r2SCAN+rVV10 run on hydroxylated (0001) surface of α-Al₂O₃ with a bridging OH density of 15.3 nm⁻², surface O atom (bonded to H and 2 Al, and to Mg of the adsorbate; donating 2 H bonds to O; 0.1 Å above the adsorbate-free surface's top heavy atom; one of 2 alike) beside intact adsorbed MgCp2, coverage 0.73 × 10¹⁴ cm⁻² (remark: partly dissociated, with a bond stretched by over 18%) finished: bonded O–H distance = 0.98 Å, min. O-Al bond distance = 1.88 Å, longest O–Al bond length = 2.02 Å, oxygen–magnesium bond distance to the adsorbate = 2.09 Å, minimum d(H···A) for hydrogen bonds donated to O = 1.94 Å
transition-state theory on rev-vdW-DF2//r2SCAN+rVV10 run on amorphous Si3N4 with 4.3 NH2 and 4.3 NH per nm², carrying the product of N-H* + Ru(C6H6)(chd) → N-Ru(C6H6)(chd·H)*, reaction Ru(C6H6)(chd·H)* + H2 → RuH(C6H6)* + chd·H2, 1.16 nm² surface unit cell, gas-phase pressure of 10 Pa (remark: not checked against measurements; a lower path may exist; a spin crossing wasn't calculated; its edge-sharing tetrahedra may be unusually reactive; one patch of a glass that a learned potential made; other bonds change too; the precursor's own reaction is doubtful; the product can fall back, so it assumes a further step that takes 1 s; the slab has a lower form; with estimated vibrations) finished: log10 of the net rate per site in s⁻¹ at 150 °C, for this reaction in the absence of competing ones = -6.4, log10 of the net rate per site in s⁻¹ at 250 °C, for this reaction in the absence of competing ones = -7.2, log10 of the net rate per site in s⁻¹ at 350 °C, for this reaction in the absence of competing ones = -6.7, log10 of the net rate per site in s⁻¹ at 450 °C, for this reaction in the absence of competing ones = -4.8
PBEsol on rescaled r2SCAN geometries run on RuAl (Pm3̄m, #221), substrate-free layer, 0.78 nm thick, parallel to the (111) plane, 9-atomic-layer slab, Al termination on both surfaces, ordered N overlayer adsorbed on the upper one at a coverage of 6.5 atoms/nm², 300 K, current ∥ [12̄1] (remark: not checked against measurements) finished: ballistic Landauer conductance per width = 4.44 G₀/nm, area-normalized ballistic conductance = 0.445 ×10¹⁵ S/m², ratio of ballistic conductance per cross-sectional area to that of the bulk = 0.324, fraction of bulk conductivity at the same constant scattering time = 0.163, ballistic conductance normalised by that of the bare film for the same transport direction = 0.832
r2SCAN run on Bi segregated at the Σ9 (221)[11̄0] symmetric tilt grain boundary in fcc Al, one segregated atom for every 0.96 nm² of boundary (remark: only its sign was checked against measurements) finished: effect of solute on work of separation, per solute atom, Rice-Wang (positive = cohesion-enhancing, negative = embrittling), ground-state solute site on either fracture surface = -1.86 eV, change in the Griffith work of interfacial separation due to the solute (most stable site on either fracture surface) = -0.31 J m⁻²
r2SCAN run on MoP (P-6m2), free-standing 0.8 nm thick (0001) film, 5 atomic layers, both faces P-terminated, 300 K, current along [1-100] (remark: not checked against measurements) finished: width-normalised ballistic conductance for a chemical potential shift of -0.2 eV = 11.1 G₀/nm, width-normalised ballistic conductance for a chemical potential shift of -0.1 eV = 10.9 G₀/nm, width-normalised ballistic conductance for a chemical potential shift of +0.1 eV = 5.81 G₀/nm, width-normalised ballistic conductance for a chemical potential shift of +0.2 eV = 4.18 G₀/nm
CCSD(T)//ωB97X-D3(BJ) run on gas-phase dissociative electron attachment e⁻ + BeMe2 → BeMe⁻ + CH3 (remark: not checked against measurements) finished: minimum energy thermochemically required for the reaction at 0 K = 3.33 eV
binary-encounter-Bethe (BEB) theory on Hartree-Fock orbitals with an ωB97M-V threshold run on gaseous Hf(MeCp)(NMe2)2, name: bis(dimethylamido)(methylcyclopentadienyl)hafnium (remark: not checked against measurements; Hartree-Fock's electronic state may differ from DFT's) finished: Maxwell-averaged electron ionisation rate coefficient ⟨σv⟩ at Te = 2 eV = 2.8e-15 m³/s, Maxwell-averaged electron ionisation rate coefficient ⟨σv⟩ at Te = 3 eV = 1.3e-14 m³/s, Maxwell-averaged electron ionisation rate coefficient ⟨σv⟩ at Te = 5 eV = 5.9e-14 m³/s, Maxwell-averaged electron ionisation rate coefficient ⟨σv⟩ at Te = 10 eV = 2.5e-13 m³/s
r2SCAN run on 4H-SiC, Ir at an interstitial site, μ_tot(q = +1) = 0 μB, μ_tot(q = 0) = 1 μB (remark: such values missed their lab check) finished: emission linewidth at 0 K for electron capture by the +1 charge state = 0.28 eV, spectral width of the emission at T = 0 K (h⁺ capture, initial q = 0) = 0.31 eV
rev-vdW-DF2//r2SCAN+rVV10 run on biaxially strained (+3.0%) clean Si(001)-(2×1), reaction Al (adatom) + Si (top layer) → Al (top layer) + Si (adatom) (incorporation of an adatom), 2.51 nm² supercell (remark: not checked against measurements; a bare dimer is flat rather than buckled in some state; includes a rearrangement of the surface; on this stretched face a flat dimer may be lower) finished: energy change on incorporation (negative if favorable) = 0.00 eV
r2SCAN run on N-doped amorphous In-Zn-O (one N_O, In:Zn = 5:1), on O site, pre-defect bond distances 2.07 Å to Zn and 2.16/2.19/2.33 Å to In (remark: a learned potential made the glass; not checked against measurements, and a related check on crystals missed; the RPA puts such levels lower in energy; one site in one model; includes a lasting rearrangement of the glass) finished: (+/−) thermodynamic transition level below the conduction band edge = 0.19 eV
rev-vdW-DF2//PBE0-D3(BJ) run on gas-phase reaction Al(CH3O)Cl2 → Al(HCHO)Cl + HCl (remark: not checked against measurements) finished: molar reaction enthalpy at 298 K = 354.5 kJ mol⁻¹
r2SCAN run on O at the Mo(110)/TaN(0001) coincidence interface with Ta-terminated WC-type TaN, areal solute density 1/1.05 nm⁻², commensurate 15:14 surface cells, θ = 0.4°, ε(TaN) = 1.4%, -0.7% (remark: this method missed its lab check; an idealized interface, with no sites tried inside the TaN; the host has moments that may be an artifact) finished: change in Griffith work of interfacial separation per solute atom (Rice-Wang, negative if embrittling), solute on the molybdenum fracture surface = -1.55 eV, Δ(2γ_int), solute on the Mo fracture surface = -0.24 J m⁻²